| crystal | space group | system | functional | remark | result |
|---|---|---|---|---|---|
| Hf$_{5}$Ir$_{3}$ intermetallic | P6$_{3}$/mcm, hexagonal | Sc dopant on a Hf site (8-fold site), 1 in 20 | r²SCAN | - | lattice constant a 7.930 Å; lattice constant c 5.511 Å; mean distance from the doped site to its 8 nearest neighbours 2.784 Å; change in volume per atom -0.209 % |
| TiNb$_{4}$C$_{4}$ (titanium niobium carbide) | I4/m, tetragonal | - | rev-vdW-DF2 | - | density of states within about 0.4 eV of the Fermi level 0.436 states/eV per atom |
| Hf$_{3}$Sn$_{2}$Se$_{5}$Te$_{5}$ | P1, triclinic | neutral vacancy on the Se sublattice (site 5 of 5), 30-atom cell | TM | - | density of states within about 0.4 eV of the Fermi level 0.327 states/eV per atom |
| Li2GeZrSe4 | #10 | - | BEEF-vdW | doubtful: it includes the strain energy of another functional's geometry | energy of formation -1.03 eV per atom |
| Sr$_{2}$Zn$_{3}$Al$_{4}$Si (strontium zinc aluminum silicide) | P$\bar{4}$m2, tetragonal | neutral interstitial Zn, 30-atom cell | r²SCAN+D3(BJ)-ATM | - | density of states within about 0.4 eV of the Fermi level 0.282 states/eV per atom |
| LaPdSb$_{2}$ (lanthanum palladium antimonide) | P4/nmm, tetragonal | - | HSE | - | density of states within about 0.2 eV of the Fermi level 0.505 states/eV per atom |
| MgMoPd$_{6}$ intermetallic | P4/mmm, tetragonal | neutral vacancy on the Pd sublattice (next to 2 Mg, 2 Mo and 8 Pd), 32-atom cell | HSE | - | density of states within about 0.4 eV of the Fermi level 0.356 states/eV per atom |
| Ru$_{3}$PtNi$_{2}$ intermetallic | Pmma, orthorhombic | (100) facet, 5.6 Å film | HSEsol | - | calculated band gap 0.00 eV |
| CsRb$_{2}$In$_{9}$ intermetallic | I$\bar{4}$m2, tetragonal | - | GGA-PBEsol | - | energy of mixing from CsIn3 and RbIn3 in the I-4m2 structure 3.659 meV/atom |
| Hf2TiCN2 | P-3m1 | Sn substituting for Hf, 1 in 8 | rSCAN | - | density of states within about 0.4 eV of the Fermi level 0.329 states/eV per atom |
| Rb4AuBr3 | Cmmm | neutral Rb vacancy (next to 1 Au and 5 Br), 32-atom cell | HLE16 | - | net spin moment of the cell 1.001 μB; largest spin moment on one atom 0.202 μB |
| Hf3RhAu2Al3 | P-62m | (10-10) surface, 5.8 Å film | GGA-PBEsol | - | surface energy 2.17 J/m² |